Computed values

DFT (r2SCAN) run on TiSiN2O (P21), (001) in-plane biaxial strain of +1.5% finished: cell volume per atom = 14.3 A^3/atom
SevenNet-0 (machine-learned potential) run on Zr3NbN4 (Pm-3m) finished: ΔE_f = -1.52 eV/atom